First-principles data

At the a tunnelling model on HSE06 (VASP, unrelaxed) level, the P-on-Si defect in atomic layer 5 (site 3, next to 4 Si atoms) of the Si/amorphous Ti₀.₅₀Si₀.₅₀ junction, wide sample 3 shows a log base 10 of the area-specific contact resistance in Ω cm² of -9.46.
According to PET-MAD (a learned potential), a Σ5(210) grain boundary in Cu with its roomy atom taken out and its tight atom taken out, in a 2-fold cell has a per-defect segregation energy of -1.19 eV, a grain boundary energy of 0.973 J m⁻² and a volume expansion per unit boundary area of 0.337 angstrom.
According to DFT-r2SCAN, a Σ9(221) tungsten grain boundary with sulfur replacing the host atom at the small-volume site in a 2-fold cell has a per-defect segregation energy of -3.40 eV, a grain boundary energy of 2.10 J m⁻², a volume expansion per unit boundary area of 0.463 angstrom and an area-specific resistance of 1.430 fΩ m².
According to a tunnelling model on r2SCAN (VASP, unrelaxed), the P-for-Si substitution in layer 3 of a-Ti₀.₆₂(Si,Ge)0.38/Si₀.₅Ge₀.₅ interface sample 1 (site 2, NN: 2 Ge + 2 Si) has a log base 10 of the area-specific contact resistance in Ω cm² of -9.40.
According to PET-MAD (a learned potential, unrelaxed), As substituting for Si in plane 2 (site 1, 4 Si neighbors) at the a-Ti₀.₃₃Si₀.₆₇/Si interface, sample 3 has a segregation energy relative to the bulk of -0.142 eV.
According to r2SCAN (VASP, relaxed, force limit: 0.01), the S-doped a-Ti₀.₅₀Si₀.₅₀/Si contact (wide sample 8, dopant on Si site 15 in the film, next to 6 Ti + 2 Si) has a segregation energy relative to the bulk of -1.84 eV, an electron Schottky barrier shift ΔφBn of 0.0167 eV and a dopant-induced volume change of 3.96 Å³.
At the LDA (CP2K, on a learned potential's structure) level, a (10-14) grain boundary in Ru, second form, with its tight atom taken out shows an area-specific resistance of 0.6292 fΩ m².
According to r2SCAN (our DFT code, four layers), oxygen chemisorbed on a one-atom-thick aluminum overlayer on the (111) face of silver has an E_ads(O) at 1/4 ML of -4.58 eV, a differential O adsorption energy from 1/4 to 1/2 ML of -4.70 eV, a differential adsorption energy of oxygen on going from 1/2 to 1 monolayer of -5.68 eV and a Φ(1/4 ML) − Φ(clean) of -0.21 eV.